Calculated properties

At the r²SCAN level, orthorhombic GaAl₂B₂N₅ (Imm2, #44) (under 4 GPa pressure) (remark: without LO-TO splitting) shows an ω_max(Γ) of 1013 cm-1.
At the LDA level, tetragonal Ag₂GaBO₄ (I4̄, #82) shows an electron band mass of 0.30 m_e.